Simulation summary

Ag4 Al1 Sc5 in P4/mmm, (1 1 0)-oriented surface, 9.6 Å thin film; r2SCAN+D3(BJ); N(E) within ~0.2 eV of E_F: 0.883 states/eV per atom